Task: estimate the r2SCAN+rVV10 result for cation-anion co-doped ZrO2 (La on 3.12% of metal sites, H on 1.56% of anion sites) in the antipolar orthorhombic Pbca phase (σ = 0, single SQS configuration, Zr31LaO63H).
Answer: Bader charge of La (average) 2.12 e, Bader charge of Zr (average) 2.69 e, Bader charge of O (average) -1.34 e and Bader charge of H (average) -0.63 e

Task: estimate the r2SCAN+rVV10 result for lanthanum-doped HfO2, antipolar orthorhombic phase (Pbca), 12.5% of cation sites doped, 3.12% of oxygen sites vacant as compensation (lattice-matched to the polar phase's (001) plane under +2% biaxial strain, own minimum-energy orientation, cation disorder from a single Hf28La4O62 SQS).
Answer: Bader charge of La (average) 2.15 e, Bader charge of Hf (average) 2.72 e and Bader charge of O (average) -1.37 e